[SOGGA11-X] Br2 Pd1 S6 (P-1), -0.5% [001] uniaxial strain: calculated E_gap = 4.0 eV
[DFT-r2SCAN] Hf2VAl (P4/mmm), on the lattice of Hf2VIn: ⟨d_NN⟩ = 2.922 Å, average distance from the Al site to its 14 nearest neighbors = 3.163 Å